{"formula": "amorphous In-Ga oxide (In:Ga = 1:2)", "case": "Ga atom (bonded to 5 O; 2.33 Å from the defect) at an O vacancy with one H 4.3 Å away (charge +1; as H on metal; the missing O was bonded to 1 In and 2 Ga; the metals nearest to the vacant site are Ga at 1.9 Å, In at 2.0 Å, Ga at 2.3 Å, In at 2.9 Å and Ga at 3.5 Å)", "xc": "LAK on r2SCAN geometries", "remark": "such values missed their lab check; a learned potential made the glass", "quadrupole coupling C_Q of ⁷¹Ga [MHz]": 9.8}
{"formula": "gaseous SiMe3(NEt2)", "case": "name: (diethylamino)trimethylsilane", "xc": "binary-encounter-Bethe (BEB) theory on G0W0 levels//ωB97X-D3(BJ)", "remark": "this method missed its lab check", "peak total electron-impact ionization cross section [Å²]": 27.7}
{"formula": "regular Si-O bond near the interface of HfO2/nitrided SiO2 on Si(001)", "case": "1.4 Å into the amorphous SiO2 from interface 2, the first interface of SiO2 with HfO2, total charge 0, reaction: Si-O + H2 → Si-H + H-O", "xc": "RPBE + transition-state theory with a kT/h prefactor", "remark": "one path at one site in one model; an end point may not be fully relaxed; not checked against measurements", "log10 of the zero-point-corrected reverse rate per second (at 125 °C)": 6.8, "log10 of the zero-point-corrected reverse rate per second (at 400 °C)": 9.5}
{"formula": "a-SiOₓ (x = 1.5, Si₄₄O₆₆ model)", "case": "reaction Si-Si + H2 → Si-H + H-Si of one molecule with one Si-Si bond, at one 2.41 Å bond picked as typical, with the attacked Si bonded to 4 Si, and the leaving Si to 2 O and 2 Si at angles of 102°, 110° and 118° to the bond", "xc": "r2SCAN+rVV10", "remark": "this method missed its lab check on reaction energies; the glass is a bond-switching model", "reaction energy (from the free gas and the empty glass, negative if favourable) [eV]": 0.59}